First-principles data

r²SCAN-L predicts that a neutral Pt-on-Hf antisite in Hf3Pt2NiAl3 (space group P31m) (27-atom cell) has a density of states N(E) averaged over approximately EF ± 0.4 eV of 0.464 states/eV per atom.

r²SCAN+D3(BJ)-ATM gives a neutral Zn vacancy in YZnRhGe2 (space group I-4m2) (25-atom cell) a density of states N(E) averaged over approximately EF ± 0.4 eV of 0.495 states/eV per atom.

HSE06 gives a neutral interstitial Ar atom (Ar_i) in tetragonal Ba4ZnAl (space group P4/mmm, tetragonal) (calculated in a cell of 24 atoms) a density of states N(E) averaged over approximately EF ± 0.4 eV of 0.721 states/eV per atom.

GGA-PBEsol gives As replacing Ge (AsGe) (next to 2 Ge and 2 Sn) in monoclinic ordered Sn0.5Ge0.5 (space group Cm, monoclinic) (1/18 substitution) a density of states N(E) averaged over approximately EF ± 0.4 eV of 0.153 states/eV per atom.

SOGGA11 gives orthorhombic Pd13Ag3 (space group Amm2, orthorhombic) a density of states N(E) averaged over approximately EF ± 0.4 eV of 1.425 states/eV per atom.

GGA-PBEsol gives monoclinic Y6Ga6Se2S (space group C2/m, monoclinic) a density of states N(E) averaged over approximately EF ± 0.4 eV of 0.244 states/eV per atom and an excess enthalpy over a mechanical mixture of R-3m Y2Ga2Se and R-3m Y2Ga2S of 2.478 meV atom⁻¹.

GGA-PBEsol gives NiCuIn3 (space group P3m1) a density of states N(E) averaged over approximately EF ± 0.4 eV of 0.264 states/eV per atom.

SOGGA predicts that a neutral missing Ga atom (VGa) (site 2 of 3) in tetragonal La2Ir3AgGa4 (space group P-4m2, tetragonal) (calculated in a cell of 30 atoms) has a density of states N(E) averaged over approximately EF ± 0.4 eV of 0.649 states/eV per atom.

HSE06 predicts that Zr replacing Ca (ZrCa) in orthorhombic CaAg2 (space group Imma, orthorhombic) (1/8 substitution) has a density of states N(E) averaged over approximately EF ± 0.4 eV of 0.461 states/eV per atom.

r²SCAN+D3(BJ) predicts that Te replacing Se (TeSe) (site 1 of 4) in 4Ha-niobium diselenide (x_Te = 4.17%) has a density of states N(E) averaged over approximately EF ± 0.4 eV of 0.725 states/eV per atom.

r²SCAN+SOC predicts that tetragonal TaCo2Cu (space group P4/mmm, tetragonal) (remark: doubtful: the average over energy may be far from the value at the Fermi level itself, and can even change the other way) has a density of states N(E) averaged over approximately EF ± 0.4 eV of 0.283 states/eV per atom.

r²SCAN gives cubic Ba2ScIrO6 (space group Fm-3m, cubic) a density of states N(E) averaged over approximately EF ± 0.4 eV of 0.285 states/eV per atom, a spin polarisation of the electronic states near the Fermi level of -81.14 % and a maximum atom-resolved spin moment of 0.942 Bohr magnetons.